## Mo3WNa4O14 [P21, no. 4]
r2SCAN results
calculated minimum direct band gap: 2.63 eV